DFT results

crystal	space group	theory	result
Cu$_{3}$IrZn	P2$_{1}$/m, monoclinic	r²SCAN	mean Bader charge (Ir) -0.74 e; mean Bader charge (Cu) 0.12 e; mean Bader charge (Zn) 0.37 e
NbPdAl2	P4/mmm	r²SCAN	mean Bader charge (Nb) 0.06 e; mean Bader charge (Pd) -1.86 e; mean Bader charge (Al) 0.90 e
C$_{21}$H$_{16}$O	P$\bar{1}$, triclinic	r2SCAN+rVV10	mean Bader charge (C) 0.02 e; mean Bader charge (H) 0.05 e; mean Bader charge (O) -1.16 e
InLaO$_{3}$	P2$_{1}$/m, monoclinic	r²SCAN	mean Bader charge (La) 2.17 e; mean Bader charge (In) 1.87 e; mean Bader charge (O) -1.35 e
Hg3BrF	Imm2	r2SCAN+rVV10	mean Bader charge (Hg) 0.41 e; mean Bader charge (Br) -0.49 e; mean Bader charge (F) -0.73 e
GeHf$_{3}$P$_{2}$	Immm, orthorhombic	r²SCAN	mean Bader charge (Hf) 1.75 e; mean Bader charge (Ge) -1.63 e; mean Bader charge (P) -1.80 e
AuCsTe$_{3}$	C2/c, monoclinic	r2SCAN+rVV10	mean Bader charge (Cs) 0.78 e; mean Bader charge (Au) -0.29 e; mean Bader charge (Te) -0.16 e
P$_{2}$Te	C2/m, monoclinic	r2SCAN+rVV10	mean Bader charge (P) -0.03 e; mean Bader charge (Te) 0.06 e
Ca$_{3}$I$_{3}$P	P2$_{1}$/m, monoclinic	r2SCAN+rVV10	mean Bader charge (Ca) 1.48 e; mean Bader charge (P) -2.06 e; mean Bader charge (I) -0.79 e
GeSiZr	Cmcm, orthorhombic	r²SCAN	mean Bader charge (Zr) 1.46 e; mean Bader charge (Ge) -0.54 e; mean Bader charge (Si) -0.91 e
LiRbS$_{2}$Zn	I$\bar{4}$m2, tetragonal	r²SCAN	mean Bader charge (Rb) 0.83 e; mean Bader charge (Li) 0.87 e; mean Bader charge (Zn) 0.86 e; mean Bader charge (S) -1.28 e
Ga$_{2}$HfRh	Cmcm, orthorhombic	r²SCAN	mean Bader charge (Hf) 1.64 e; mean Bader charge (Rh) -1.36 e; mean Bader charge (Ga) -0.14 e
TiYZn$_{4}$	F$\bar{4}$3m, cubic	r²SCAN	mean Bader charge (Y) 1.46 e; mean Bader charge (Ti) 0.88 e; mean Bader charge (Zn) -0.59 e
Ge$_{5}$La$_{5}$Pt$_{2}$	C2/m, monoclinic	r²SCAN	mean Bader charge (La) 1.52 e; mean Bader charge (Pt) -1.32 e; mean Bader charge (Ge) -0.99 e
Sr3Pd6Sb5	Pmmn	r²SCAN	mean Bader charge (Sr) 1.41 e; mean Bader charge (Pd) -0.56 e; mean Bader charge (Sb) -0.18 e
CrNbMoO₆	C2/c	r2SCAN+U	mean Bader charge (Cr) 1.87 e; mean Bader charge (Nb) 2.85 e; mean Bader charge (Mo) 2.45 e; mean Bader charge (O) -1.19 e
CdPd$_{5}$Se	P4/mmm, tetragonal	r²SCAN	mean Bader charge (Pd) -0.09 e; mean Bader charge (Cd) 0.55 e; mean Bader charge (Se) -0.12 e
MnZn3Ga	C2/c	r²SCAN	mean Bader charge (Mn) 0.37 e; mean Bader charge (Zn) -0.05 e; mean Bader charge (Ga) -0.24 e
AlLaScZn	F$\bar{4}$3m, cubic	r²SCAN	mean Bader charge (La) 1.04 e; mean Bader charge (Sc) 1.38 e; mean Bader charge (Zn) -0.99 e; mean Bader charge (Al) -1.43 e
CsGa2Bi2	I4/mmm	r2SCAN+rVV10	mean Bader charge (Cs) 0.73 e; mean Bader charge (Ga) 0.17 e; mean Bader charge (Bi) -0.54 e
BaRu$_{2}$Si$_{2}$Sr	P4mm, tetragonal	r2SCAN+rVV10	mean Bader charge (Ba) 1.12 e; mean Bader charge (Sr) 1.19 e; mean Bader charge (Ru) -1.06 e; mean Bader charge (Si) -0.10 e
Al$_{2}$O$_{3}$	Cmc2$_{1}$, orthorhombic	r²SCAN	mean Bader charge (Al) 2.57 e; mean Bader charge (O) -1.72 e
Br$_{3}$Yb	C2/m, monoclinic	r2SCAN+rVV10	mean Bader charge (Yb) 1.93 e; mean Bader charge (Br) -0.64 e
Co$_{2}$IrMo	Cmcm, orthorhombic	r²SCAN	mean Bader charge (Mo) 0.91 e; mean Bader charge (Co) 0.02 e; mean Bader charge (Ir) -0.95 e
C$_{7}$H$_{5}$BrN$_{2}$S	P$\bar{1}$, triclinic	r2SCAN+rVV10	mean Bader charge (C) 0.24 e; mean Bader charge (H) 0.13 e; mean Bader charge (N) -1.33 e; mean Bader charge (S) 0.37 e; mean Bader charge (Br) -0.05 e
O$_{2}$Ti$_{5}$	C2/c, monoclinic	r²SCAN	mean Bader charge (Ti) 0.60 e; mean Bader charge (O) -1.49 e
Ba$_{2}$Bi$_{6}$Pt	P$\bar{3}$m1, trigonal	r2SCAN+rVV10	mean Bader charge (Ba) 1.21 e; mean Bader charge (Pt) -0.88 e; mean Bader charge (Bi) -0.26 e
Sr2GaAl3	Pmm2	r²SCAN	mean Bader charge (Sr) 1.37 e; mean Bader charge (Ga) -1.94 e; mean Bader charge (Al) -0.27 e
Fe2PtO6	Pnnm	r2SCAN+U	mean Bader charge (Fe) 1.96 e; mean Bader charge (Pt) 1.83 e; mean Bader charge (O) -0.96 e
Fe$_{2}$I$_{8}$Ru	C2/m, monoclinic	r2SCAN+U+rVV10	mean Bader charge (Fe) 1.08 e; mean Bader charge (Ru) 0.44 e; mean Bader charge (I) -0.32 e
Cl$_{4}$Tl	C2/m, monoclinic	r2SCAN+rVV10	mean Bader charge (Tl) 1.39 e; mean Bader charge (Cl) -0.35 e
Fe$_{3}$Te$_{2}$	Ibam, orthorhombic	r2SCAN+rVV10	mean Bader charge (Fe) 0.34 e; mean Bader charge (Te) -0.51 e